DFT results

Crystal & Space group & Functional & Imaginary part of the dielectric constant due to interband transitions at 0.5 eV & Imaginary part of the dielectric constant due to interband transitions at 0.75 eV & Imaginary part of the dielectric constant due to interband transitions at 1 eV & Imaginary part of the dielectric constant due to interband transitions at 1.25 eV & Imaginary part of the dielectric constant due to interband transitions at 1.5 eV & Imaginary part of the dielectric constant due to interband transitions at 2 eV \\
\hline
RuZn15 intermetallic & P-6m2, #187 & DFT (r2SCAN) & 136 & 74 & 43 & 30 & 25 & 28 \\